formula; space group; functional; result
TiCoIrPt; Pmmm; DFT-r2SCAN; largest spin magnetic moment in an atom-centered sphere 1.74 μB
TiCuSn; P63/mmc; DFT-r2SCAN; "number of 5p electrons per tin atom in filled states 3.3; DOS-weighted average of E − EF over occupied Sn 5p states -3.65 eV"
Na4WO5; P-1; DFT-r2SCAN; volume per atom 11.9 Å^3/atom
AcOCl; P4/nmm; DFT-r2SCAN; "actinium electric field gradient (Vzz) 12.4 ×10²¹ V/m²; Ac-site field-gradient asymmetry parameter 0.00; oxygen electric field gradient (Vzz) 0.31 ×10²¹ V/m²; O-site field-gradient asymmetry parameter 0.00; O quadrupolar coupling magnitude 0.192 MHz; highest ν_NQR(O) 0.058 MHz"
Ta2O3(SeO4)2; R-3m; DFT-HSE06; calculated band gap 4.45 eV
ScHfPt4Si2; Amm2; DFT-r2SCAN; volume per atom 15.9 Å^3/atom
ZnInAlS4; I-4; DFT-HSE06; calculated band gap 3.17 eV
Ti2Co2Pt; P4/mbm; DFT-r2SCAN; "average net Bader charge per Ti atom 1.43 e; average net Bader charge per Co atom -0.80 e; average net Bader charge per Pt atom -1.26 e"